Simulation summary

thermal ALD of Rh on Rh(111) from Rh(EtCp)(CO)2, then H2, doses: 10 Pa for 2 s then 100 Pa for 10 s, with 5 s purges / a mean-field microkinetic model on rev-vdW-DF2 (worse than guessing on published processes) (remark: this model missed its lab check; the model has no sink for the precursor's carbon, so any that stays limits growth; by-products leave only because the model's crowding weakens their binding; self-limited growth) / net number of Rh atoms deposited per unit area per cycle at 400 °C: 5.1 atoms/nm²